Computed values

Compound; Symmetry; Case; Method; Average distance from K to its 15 nearest neighbors [Å]; Average distance from Rb to its 15 nearest neighbors [Å]
Rb2K2ZnCdPbSn; Cm; 2 + 2 superlattice; DFT-HSE06; 4.097; 4.144